Computed values

InB3P3As in No. 8, under an applied pressure of 6 GPa by SevenNet-0 (machine-learned potential) => cell volume per atom 14.1 Å³ per atom
YInPt2O7 in No. 74 by DFT (LDA) (remark: doubtful: it includes the strain energy of another functional's geometry) => formation energy -1.96 eV per atom
RuGaCl6 in No. 148, -1.5% biaxial strain parallel to (0001) by DFT-HSE06 => cell volume per atom 20.6 Å³ per atom
Sr2GaSe4 in No. 14 by DFT-PBEsol => average Sr-site bond length (first coordination sphere) 3.269 Å